Calculations on MnFe<sub>3</sub>Si<sub>4</sub> (R3, #146) with r²SCAN yield an electrons per atom (filled shells, Mn 3d) of 6.0, a band centre from the Fermi level (filled shells, Mn 3d) of -2.59 eV, an electrons per atom (filled shells, Fe 3d) of 7.1, a band centre from the Fermi level (filled shells, Fe 3d) of -2.27 eV, an electrons per atom (filled shells, Si 3p) of 2.9 and a band centre from the Fermi level (filled shells, Si 3p) of -5.06 eV. Calculations on MgMnSbO6 (P-31c) with r²SCAN+U yield an electrons per atom (filled shells, Mn 3d) of 4.7, a band centre from the Fermi level (filled shells, Mn 3d) of -4.04 eV, an electrons per atom (filled shells, Sb 5s) of 0.7, a band centre from the Fermi level (filled shells, Sb 5s) of -7.91 eV, an electrons per atom (filled shells, Sb 5p) of 1.0 and a band centre from the Fermi level (filled shells, Sb 5p) of -4.72 eV. With r²SCAN, we obtain for BaGeF (R-3m, #166) an electrons per atom (filled shells, F 2p) of 5.7 and a band centre from the Fermi level (filled shells, F 2p) of -6.36 eV. With r²SCAN, we obtain for LaBiO<sub>3</sub> (P2<sub>1</sub>/c, #14) an electrons per atom (filled shells, Bi 6p) of 1.4, a band centre from the valence band top (filled shells, Bi 6p) of -3.70 eV, an electrons per atom (filled shells, O 2p) of 4.9 and a band centre from the valence band top (filled shells, O 2p) of -2.26 eV. With r²SCAN, we obtain for red lead (P4<sub>2</sub>/mbc, #135) an electrons per atom (filled shells, Pb 6s) of 1.5, a band centre from the valence band top (filled shells, Pb 6s) of -6.13 eV, an electrons per atom (filled shells, Pb 6p) of 1.0, a band centre from the valence band top (filled shells, Pb 6p) of -2.78 eV, an electrons per atom (filled shells, O 2p) of 4.9 and a band centre from the valence band top (filled shells, O 2p) of -2.31 eV. With r²SCAN+U, we obtain for Cs<sub>2</sub>KUCl<sub>6</sub> (Fm-3m, #225) an electrons per atom (filled shells, Cs 5p) of 6.0, a band centre from the valence band top (filled shells, Cs 5p) of -9.71 eV, an electrons per atom (filled shells, K 3p) of 6.0, a band centre from the valence band top (filled shells, K 3p) of -14.07 eV, an electrons per atom (filled shells, U 6d) of 1.7 and an electrons per atom (filled shells, U 5f) of 3.3. Calculations on Ca<sub>4</sub>SbNTe (Cmcm, #63) with r²SCAN+rVV10 yield an electrons per atom (filled shells, Sb 5s) of 1.8, a band centre from the valence band top (filled shells, Sb 5s) of -8.37 eV, an electrons per atom (filled shells, Sb 5p) of 5.0, a band centre from the valence band top (filled shells, Sb 5p) of -1.38 eV, an electrons per atom (filled shells, N 2p) of 4.9 and a band centre from the valence band top (filled shells, N 2p) of -1.55 eV. Calculations on ScTi<sub>2</sub>Ga<sub>2</sub> (P4/mbm, #127) with r²SCAN yield an electrons per atom (filled shells, Ga 4p) of 2.6 and a band centre from the Fermi level (filled shells, Ga 4p) of -2.43 eV. With r²SCAN, we obtain for TiRuRhGa (F-43m) an electrons per atom (filled shells, Ti 3d) of 2.7, a band centre from the Fermi level (filled shells, Ti 3d) of -3.07 eV, an electrons per atom (filled shells, Ru 4d) of 7.5, a band centre from the Fermi level (filled shells, Ru 4d) of -2.89 eV, an electrons per atom (filled shells, Rh 4d) of 8.3 and a band centre from the Fermi level (filled shells, Rh 4d) of -3.64 eV. With r²SCAN, we obtain for TiNb<sub>3</sub>Ga<sub>2</sub>C<sub>2</sub> (P3m1, #156) an electrons per atom (filled shells, Ga 4p) of 2.2, a band centre from the Fermi level (filled shells, Ga 4p) of -2.95 eV, an electrons per atom (filled shells, C 2p) of 3.2 and a band centre from the Fermi level (filled shells, C 2p) of -4.48 eV. Calculations on Fr<sub>2</sub>MnV<sub>2</sub>O<sub>6</sub>Br<sub>2</sub> (Cmm2, #35) with r²SCAN+U yield an electrons per atom (filled shells, Mn 3d) of 5.2, a band centre from the valence band top (filled shells, Mn 3d) of -2.48 eV, an electrons per atom (filled shells, V 3d) of 2.9, a band centre from the valence band top (filled shells, V 3d) of -4.10 eV, an electrons per atom (filled shells, O 2p) of 4.8 and a band centre from the valence band top (filled shells, O 2p) of -3.19 eV. Calculations on RhPt<sub>3</sub>Sb<sub>8</sub> (R-3, #148) with r²SCAN yield an electrons per atom (filled shells, Rh 4d) of 8.4, a band centre from the Fermi level (filled shells, Rh 4d) of -2.49 eV, an electrons per atom (filled shells, Pt 5d) of 9.0, a band centre from the Fermi level (filled shells, Pt 5d) of -3.71 eV, an electrons per atom (filled shells, Sb 5s) of 1.7 and a band centre from the Fermi level (filled shells, Sb 5s) of -9.20 eV. With r²SCAN, we obtain for Al<sub>2</sub>Si<sub>2</sub>O<sub>7</sub> (C2/m, #12) an electrons per atom (filled shells, Al 3p) of 0.7, a band centre from the valence band top (filled shells, Al 3p) of -3.89 eV, an electrons per atom (filled shells, Si 3p) of 0.9, a band centre from the valence band top (filled shells, Si 3p) of -4.60 eV, an electrons per atom (filled shells, O 2p) of 5.2 and a band centre from the valence band top (filled shells, O 2p) of -2.78 eV. Calculations on C<sub>5</sub>H<sub>6</sub>CdCl<sub>3</sub>N<sub>3</sub>O<sub>2</sub> (C2/c, #15) with r²SCAN+rVV10 yield an electrons per atom (filled shells, Cd 4d) of 10, a band centre from the valence band top (filled shells, Cd 4d) of -6.76 eV, an electrons per atom (filled shells, C 2p) of 2.6, a band centre from the valence band top (filled shells, C 2p) of -5.40 eV, an electrons per atom (filled shells, O 2p) of 4.4 and a band centre from the valence band top (filled shells, O 2p) of -3.19 eV. Calculations on Bi<sub>2</sub>MgO<sub>5</sub> (Pbca, #61) with r²SCAN yield an electrons per atom (filled shells, Bi 6s) of 1.4, a band centre from the valence band top (filled shells, Bi 6s) of -8.68 eV, an electrons per atom (filled shells, Bi 6p) of 1.2, a band centre from the valence band top (filled shells, Bi 6p) of -3.80 eV, an electrons per atom (filled shells, O 2p) of 5.1 and a band centre from the valence band top (filled shells, O 2p) of -2.36 eV. With r²SCAN, we obtain for Ti<sub>2</sub>SnS<sub>4</sub> (C2/m, #12) an electrons per atom (filled shells, Ti 3d) of 2.7, a band centre from the Fermi level (filled shells, Ti 3d) of -3.30 eV, an electrons per atom (filled shells, Sn 5s) of 1.9, a band centre from the Fermi level (filled shells, Sn 5s) of -6.43 eV, an electrons per atom (filled shells, Sn 5p) of 1.7 and an electrons per atom (filled shells, S 3p) of 4.6. With r²SCAN, we obtain for YSc3Hf (P-1) an electrons per atom (filled shells, Y 4d) of 2.3, a band centre from the Fermi level (filled shells, Y 4d) of -1.13 eV, an electrons per atom (filled shells, Sc 3d) of 1.8, a band centre from the Fermi level (filled shells, Sc 3d) of -0.88 eV, an electrons per atom (filled shells, Hf 5d) of 3.1 and a band centre from the Fermi level (filled shells, Hf 5d) of -0.97 eV. Calculations on BaPt<sub>3</sub>In<sub>4</sub> (R-3m, #166) with r²SCAN yield an electrons per atom (filled shells, Ba 5p) of 6.0, a band centre from the Fermi level (filled shells, Ba 5p) of -13.49 eV, an electrons per atom (filled shells, Pt 5d) of 9.2, a band centre from the Fermi level (filled shells, Pt 5d) of -3.10 eV, an electrons per atom (filled shells, In 5s) of 1.2 and a band centre from the Fermi level (filled shells, In 5s) of -5.63 eV. Calculations on zinc oxide (I4/m, #87) with r²SCAN yield an electrons per atom (filled shells, Zn 3d) of 9.9, a band centre from the valence band top (filled shells, Zn 3d) of -4.57 eV, an electrons per atom (filled shells, O 2p) of 5.4 and a band centre from the valence band top (filled shells, O 2p) of -2.86 eV. Calculations on Zr<sub>2</sub>Ir<sub>4</sub>GaSi<sub>3</sub> (P-4m2, #115) with r²SCAN yield an electrons per atom (filled shells, Ga 4p) of 2.3, a band centre from the Fermi level (filled shells, Ga 4p) of -4.29 eV, an electrons per atom (filled shells, Si 3p) of 2.8 and a band centre from the Fermi level (filled shells, Si 3p) of -4.60 eV. With r²SCAN, we obtain for CeAu₂In (Fm3̄m) an electrons per atom (filled shells, In 5s) of 1.3, a band centre from the Fermi level (filled shells, In 5s) of -5.46 eV, an electrons per atom (filled shells, In 5p) of 2.2 and a band centre from the Fermi level (filled shells, In 5p) of -2.63 eV. Calculations on YFe<sub>4</sub>Ge<sub>6</sub> (I-42m, #121) with r²SCAN yield an electrons per atom (filled shells, Ge 4p) of 2.7 and a band centre from the Fermi level (filled shells, Ge 4p) of -3.62 eV. With r²SCAN, we obtain for Ca2MnIr4Si3 (P-4m2) an electrons per atom (filled shells, Mn 3d) of 5.6, a band centre from the Fermi level (filled shells, Mn 3d) of -3.00 eV, an electrons per atom (filled shells, Ir 5d) of 8.3, a band centre from the Fermi level (filled shells, Ir 5d) of -3.34 eV, an electrons per atom (filled shells, Si 3p) of 3.0 and a band centre from the Fermi level (filled shells, Si 3p) of -4.32 eV. With r²SCAN+U+rVV10, we obtain for Cs<sub>2</sub>KCrCl<sub>6</sub> (Fm-3m, #225) an electrons per atom (filled shells, Cl 3p) of 5.6 and a band centre from the valence band top (filled shells, Cl 3p) of -1.25 eV. Calculations on La<sub>2</sub>CuTiO<sub>6</sub> (P2<sub>1</sub>/c, #14) with r²SCAN+U yield an electrons per atom (filled shells, Ti 3d) of 1.9, a band centre from the valence band top (filled shells, Ti 3d) of -3.41 eV, an electrons per atom (filled shells, O 2p) of 4.9 and a band centre from the valence band top (filled shells, O 2p) of -2.51 eV. Calculations on Pt<sub>2</sub>SnTe<sub>3</sub> (P-3m1, #164) with r²SCAN+rVV10 yield an electrons per atom (filled shells, Te 5s) of 1.8, a band centre from the Fermi level (filled shells, Te 5s) of -12.15 eV, an electrons per atom (filled shells, Te 5p) of 4.1 and a band centre from the Fermi level (filled shells, Te 5p) of -4.03 eV. Calculations on LaAg(SeO<sub>4</sub>)<sub>2</sub> (P-3m1, #164) with r²SCAN yield an electrons per atom (filled shells, Se 4p) of 1.4, a band centre from the valence band top (filled shells, Se 4p) of -5.84 eV, an electrons per atom (filled shells, O 2p) of 4.8 and a band centre from the valence band top (filled shells, O 2p) of -2.74 eV. With r²SCAN, we obtain for TiAl (I41/amd) an electrons per atom (filled shells, Ti 3d) of 3.0, a band centre from the Fermi level (filled shells, Ti 3d) of -1.23 eV, an electrons per atom (filled shells, Al 3p) of 2.4 and a band centre from the Fermi level (filled shells, Al 3p) of -2.67 eV. Calculations on Ba4NiRhZn2 (P-6m2) with r²SCAN+rVV10 yield an electrons per atom (filled shells, Zn 3d) of 10 and a band centre from the Fermi level (filled shells, Zn 3d) of -7.28 eV. Calculations on C10H7N3O5Zn (Cc) with r²SCAN+rVV10 yield an electrons per atom (filled shells, Zn 3d) of 9.9, a band centre from the valence band top (filled shells, Zn 3d) of -4.02 eV, an electrons per atom (filled shells, C 2p) of 2.6, a band centre from the valence band top (filled shells, C 2p) of -4.90 eV, an electrons per atom (filled shells, O 2p) of 4.8 and a band centre from the valence band top (filled shells, O 2p) of -2.98 eV. With r²SCAN+rVV10, we obtain for C<sub>8</sub>H<sub>12</sub>N<sub>6</sub>O<sub>3</sub> (P-1, #2) an electrons per atom (filled shells, C 2p) of 2.3, a band centre from the valence band top (filled shells, C 2p) of -6.30 eV, an electrons per atom (filled shells, H 1s) of 0.5, a band centre from the valence band top (filled shells, H 1s) of -7.20 eV, an electrons per atom (filled shells, O 2p) of 4.7 and a band centre from the valence band top (filled shells, O 2p) of -4.49 eV. Calculations on La2Se2S (Ibam) with r²SCAN+rVV10 yield an electrons per atom (filled shells, La 5d) of 1.7, an electrons per atom (filled shells, La 4f) of 0.2, a band centre from the valence band top (filled shells, La 4f) of -1.68 eV, an electrons per atom (filled shells, Se 4p) of 4.7, a band centre from the valence band top (filled shells, Se 4p) of -2.11 eV and an electrons per atom (filled shells, S 3p) of 4.6.